First-principles data

Compound & Space group & System & Method & Remark & Result \\
\hline
α-quartz SiO$_{2}$ & P3$_{2}$21 & $\mathrm{Be_{Si}}$ & DD-RSH-CAM & the host's gap may be too wide & transition level above valence band (-1/-2) 5.76 eV; transition level below conduction band (-1/-2) 5.17 eV \\
monoclinic (P21/c) HfO$_{2}$ where La and Ti occupy 12.5% and 6.25% of the cation sites and compensating vacancies occupy 3.12% of the O sites & - & fully relaxed Hf$_{26}$La$_{4}$Ti$_{2}$O$_{62}$ supercell, one special quasi-random structure & DFT-r2SCAN & not checked against measurements & mean optical permittivity 4.61 \\
a free-standing (100) film of 5 cation layers cut from rock salt (Fm-3m) ZnO & - & bare & r2SCAN+rVV10 & this method missed its lab check & change from the bulk in the spacing between cation layers 1 and 2 (counted from the surface, mean of both faces) -1.8 %; change from the bulk in the spacing between cation layers 2 and 3 (counted from the surface, mean of both faces) 0.3 % \\
first transition state in the aqueous cleavage of the Si-H bond of Si(GeH3)2F-H (a cluster model of SiGe) by water & - & 3 further explicit waters, in pure water, associative path; at this point: Si-O forms and 2 H transfers & B3LYP-D4/C-PCM & - & Si-H distance (bond to the leaving group) 1.485 Å; magnitude of the imaginary frequency 361 cm-1; Si-O distance (forming bond) 1.828 Å; angle between the forming bond and the bond to the leaving group 87 degrees \\